formula & system & method & remark & energy required to break the bond at T = 0 K [eV] \\
\hline
cleavage of the CrOCl(NH$_2$)–O bond in gas-phase CrO$_2$Cl(NH$_2$) & - & PBE0-D3(BJ)//ωB97X-D3(BJ) & not checked against measurements; the double hybrid and the other functionals disagree & 4.07 \\
gas-phase dissociation SeEtCl → SeCl + C2H5 & - & B2GP-PLYP-D3(BJ)//ωB97X-D3(BJ) & not checked against measurements & 2.55 \\
gas-phase dissociation HfCp2F → HfCp2 + F & - & r2SCAN-D4//ωB97X-D3(BJ) & not checked against measurements; a ground state's spin is unsure & 6.83 \\
dissociation of gaseous Cu(CO)$_2$ into Cu(CO) and CO & - & PBE0-D3(BJ)//ωB97X-D3(BJ) & not checked against measurements & 1.29 \\
cleavage of the GaFBr–Br bond in gas-phase GaFBr$_2$ & - & ωB97M-V//ωB97X-D3(BJ) & not checked against measurements & 3.42 \\
cleavage of the CF$_2$I–I bond in gas-phase CF$_2$I$_2$ & - & B2GP-PLYP-D3(BJ)//ωB97X-D3(BJ) & not checked against measurements & 1.96 \\
the gas-phase dissociation ZrCp(OH) → ZrCp + OH & - & ωB97M-V//ωB97X-D3(BJ) & not checked against measurements; a ground state's spin is unsure & 5.68 \\
gas-phase dissociation MoOCl(OEt) → MoCl(OEt) + O & - & ωB97M-V//ωB97X-D3(BJ) & not checked against measurements & 6.62 \\
Mo(CO)5 + H2O dissociation channel of the isolated Mo(CO)5(OH2) molecule & - & PBE0-D3(BJ)//ωB97X-D3(BJ) & not checked against measurements & 0.75 \\
the gas-phase dissociation RuEt(CO)2 → Ru(CO)2 + C2H5 & - & B2GP-PLYP-D3(BJ)//ωB97X-D3(BJ) & not checked against measurements & 2.38 \\
reaction CF$_3$CH=CHF(g) → CF$_3$CCHF(g) + H(g) & parent molecule: (E)-1,3,3,3-tetrafluoropropene & r2SCAN-D4//ωB97X-D3(BJ) & not checked against measurements & 4.75 \\
cleavage of the SiI$_3$–I bond in gas-phase SiI$_4$ & - & ωB97M-V//ωB97X-D3(BJ) & not checked against measurements & 2.78 \\
gas-phase dissociation Hf(NMe2)(OH)3 → Hf(NMe2)(OH)2 + OH & - & r2SCAN-D4//ωB97X-D3(BJ) & not checked against measurements & 5.46 \\
gas-phase dissociation SiCl3(StBu) → SiCl2(StBu) + Cl & - & ωB97M-V//ωB97X-D3(BJ) & not checked against measurements & 4.69 \\
dissociation of gaseous HfF$_2$(OH) into HfF$_2$ and OH & - & ωB97M-V//ωB97X-D3(BJ) & not checked against measurements; the spin-orbit correction may lower a closed shell slightly too much & 5.43 \\
gas-phase dissociation SnMe2F2 → SnMe2F + F & - & ωB97M-V//ωB97X-D3(BJ) & not checked against measurements & 5.19 \\